* In2Ag2GeS6 (space group Cc): r2SCAN heat of formation -0.5 eV/atom
* In6Cu6Y (space group Immm), (100) facet: r2SCAN surface energy per unit area 1.0 J m-2